## alpha-quartz SiO2, Cu_i-C_O, ground-state configuration in each charge state
r2SCAN results
remark: the spin is unsure; not checked against measurements
charge-state transition level (+/0) referenced to the VBM: 2.30 eV
pressure coefficient of ε(+1/0) − EV: 50 meV/GPa
pressure derivative of the (+1/0) level depth below the conduction-band minimum: 43 meV/GPa

## tungsten interstitial in amorphous Si3N4, ensemble mean over amorphous models, lowest-energy site in each
DD-PBE0 on r2SCAN geometries results
remark: not checked against measurements; a learned potential made the glass; the guest binds to a flaw of the glass in some cells
charge-state transition level (4+/3+) referenced to the VBM: 1.18 eV
charge-state transition level (3+/2+) referenced to the VBM: 1.36 eV
charge-state transition level (2+/0) referenced to the VBM: 2.25 eV

## luzonite Ga3AlAs4 [P-43m], interstitial B, an ordered alloy
HSE06 results
remark: a lower state may be missing; this method missed its lab check
charge-state transition level (+/-) referenced to the VBM: 1.18 eV
charge-state transition level (+/-) under the CBM: 0.49 eV

## γ-InSe [R3m], interstitial Au
HSE06 results
remark: a lower state may be missing; spin-orbit coupling matters here, and is left out; less sure for a partly filled d or f shell; a charge may not be stable; this method missed its lab check
acceptor ionization energy (0/-): 1.13 eV
charge-state transition level (0/-) under the CBM: 0.01 eV

## monoclinic HfO2, Vac_O-Si_Hf, O site, CN = 3 (Hf), d_avg = 2.08 Å, M = 0 μB (q = -2), 1 μB (q = -3), metastable at q = -3
DD-r2SCAN results
remark: it has rearranged away from the named sites; one charge is never the lowest (negative U)
charge-state transition level (2-/3-) referenced to the VBM: 5.91 eV
charge-state transition level (2-/3-) under the CBM: 0.67 eV

## α-Al2O3 [R-3c, rhombohedral], Vac_O-N_O, spin-polarized, total moment 0 μB at charge state +1 and 1 μB at charge state 0
DD-r2SCAN results
charge-state transition level (+/0) referenced to the VBM: 5.17 eV
donor ionization energy (+/0): 4.98 eV

## indium aluminum arsenide (In3AlAs4) [P-43m, cubic], Rh_In, atomically ordered alloy
r2SCAN+rVV10 with HSE06 band edges results
remark: spin-orbit coupling matters here, and is left out; less sure for a partly filled d or f shell
charge-state transition level (+/0) referenced to the VBM: 0.41 eV
donor ionization energy (+/0): 0.62 eV

## monoclinic ZrO2, Y_Zr-Nb_Zr, ground-state configuration in each charge state
DD-r2SCAN results
remark: its two charges lie on unlike sites or axes; not checked against measurements
acceptor ionization energy (0/-): 4.39 eV
pressure coefficient of ε(0/-1) − EV: 18 meV/GPa
pressure derivative of the (0/-1) level depth below the conduction-band minimum: -16 meV/GPa

## diamond cubic Si [Fd-3m], Bi on Si's site next to interstitial N, net spin 1 μB at charge +1 and 0 μB at charge 0
DD-r2SCAN results
charge-state transition level (+/0) referenced to the VBM: 0.34 eV
donor ionization energy (+/0): 0.81 eV

## Nb on Mo's site beside C on S's site in free-standing monolayer 2H-MoS2
r2SCAN+rVV10 with spin–orbit coupling results
remark: such values missed their lab check
charge-state transition level (+/0) referenced to the VBM: -0.16 eV
donor ionization energy (+/0): 1.88 eV
vacuum-referenced (+1/0) charge transition level: -6.28 eV
acceptor ionization energy (0/-): 0.67 eV
charge-state transition level (0/-) under the CBM: 1.06 eV
vacuum-referenced (0/-1) charge transition level: -5.46 eV

## tetragonal SrTiO3 [I4/mcm], Pt on Ti's site, net spin 1 μB at charge +1 and 0 μB at charge 0
DD-r2SCAN results
remark: depends on the cell's size; the host itself traps this carrier about as well; may include a distortion of the host itself
charge-state transition level (+/0) referenced to the VBM: 0.78 eV
donor ionization energy (+/0): 2.97 eV

## niobium ad-atom on a single freestanding sheet of 2H-phase WSe2
dielectric-dependent range-separated hybrid r2SCAN results
remark: the same atoms are lower as another defect; a charge is only barely stable; such values missed their lab check
charge-state transition level (2+/+) referenced to the VBM: 0.07 eV
charge-state transition level (2+/+) under the CBM: 2.51 eV
vacuum-referenced (+2/+1) charge transition level: -5.70 eV

## β-Si3N4 [P63/m, hexagonal], Ce_Si
HSE06 results
remark: less sure for a partly filled d or f shell; a charge may not be stable; the carriers may be the host's own; the host's gap may be too narrow; not checked against measurements
charge-state transition level (2-/3-) referenced to the VBM: 5.67 eV
charge-state transition level (2-/3-) under the CBM: 0.10 eV

## O_Te + O_Te (top–bottom nearest neighbors) in MoTe2 (2H, free-standing monolayer)
HSE06 results
remark: such values missed their lab check
acceptor ionization energy (0/-): 1.37 eV
charge-state transition level (0/-) under the CBM: 0.20 eV
vacuum-referenced (0/-1) charge transition level: -3.84 eV

## MgZn7Se8 [F-43m], As on Zn's site, an ordered alloy, on the 4b site with 4 Se neighbours at a mean 2.47 Å
G0W0@r2SCAN + r2SCAN relaxation energies results
remark: a charge may not be stable; the host's gap may be too narrow; not converged with the cell's size; not checked against measurements
charge-state transition level (2+/+) referenced to the VBM: 0.30 eV

## Al8 As7 Sb1 [F-43m, cubic], Nb_Al, ordered alloy, 16e Wyckoff site, 4-fold As coordination, average bond length 2.48 Å
DD-RSH-CAM results
remark: less sure for a partly filled d or f shell
charge-state transition level (+/0) referenced to the VBM: 0.35 eV
donor ionization energy (+/0): 1.43 eV

## 4H-SiC [P63mc, hexagonal], C_Si-C_Si, ground-state configuration in each charge state
HSE06 results
remark: not checked against measurements
charge-state transition level (2+/+) referenced to the VBM: 0.16 eV
pressure coefficient of ε(+2/+1) − EV: -4 meV/GPa
pressure derivative of the (+2/+1) level depth below the conduction-band minimum: 6 meV/GPa

## magnesium zinc selenide (MgZn3Se4) [P-43m, cubic], O_i, atomically ordered alloy
G0W0@r2SCAN + r2SCAN relaxation energies results
remark: a lower state may be missing; the host's gap may be too narrow; not converged with the cell's size; not checked against measurements
charge-state transition level (+/0) referenced to the VBM: 0.12 eV
charge-state transition level (0/2-) referenced to the VBM: 2.03 eV

## indium aluminum phosphide (InAlP2) [P-4m2, tetragonal], Ta_Al
DD-RSH-CAM results
remark: spin-orbit coupling matters here, and is left out; less sure for a partly filled d or f shell
charge-state transition level (2+/+) referenced to the VBM: 0.54 eV
charge-state transition level (2+/+) under the CBM: 1.83 eV
charge-state transition level (+/0) referenced to the VBM: 1.14 eV
donor ionization energy (+/0): 1.23 eV
acceptor ionization energy (0/-): 2.26 eV
charge-state transition level (0/-) under the CBM: 0.12 eV

## self-trapped holes (a peroxide at charge +2) in amorphous In-Ga-Zn oxide (In:Ga:Zn = 2:3:1), average for sites at the top of the valence band
HISS results
remark: a learned potential made the glass; not checked against measurements, and a related check on crystals missed
charge-state transition level (2+/0) referenced to the VBM: 1.47 eV

## hafnium zirconium oxide (HfZrO4) [Pc, monoclinic], N_O, O site, 2 Hf + 2 Zr neighbours at a mean 2.19 Å, net moment 1 μB at charge +6 and 0 μB at charge +5
HISS results
remark: it has rearranged away from the named sites; one charge is never the lowest (negative U); an unsure charge correction; a lower structure may be missing; the host itself traps this carrier about as well; this method missed its lab check
charge-state transition level (6+/5+) referenced to the VBM: 0.57 eV
charge-state transition level (6+/5+) under the CBM: 5.92 eV

## diamond-cubic Ge [Fd-3m], Pd on Ge's site, in its lowest form at each charge
HSE06 results
remark: the spin is unsure
charge-state transition level (+/0) referenced to the VBM: 0.07 eV
pressure coefficient of ε(+1/0) − EV: -9 meV/GPa
pressure derivative of the (+1/0) level depth below the conduction-band minimum: 59 meV/GPa

## α-quartz GeO2 [P3121], interstitial Ni
DD-RSH-CAM results
remark: a lower state may be missing; less sure for a partly filled d or f shell; the carriers may be the host's own; a charge may not be stable; the host's gap may be too wide; this method missed its lab check
charge-state transition level (3+/2+) referenced to the VBM: 1.28 eV
charge-state transition level (3+/2+) under the CBM: 7.09 eV

## B20 RuSi, Au_i
HSE06 results
remark: an unsure finite-size correction; a lower state may be missing; spin-orbit coupling matters here, and is left out; less sure for a partly filled d or f shell; a charge may not be stable; this method missed its lab check
charge-state transition level (+/0) referenced to the VBM: 0.24 eV
donor ionization energy (+/0): 0.50 eV
acceptor ionization energy (0/-): 0.45 eV
charge-state transition level (0/-) under the CBM: 0.29 eV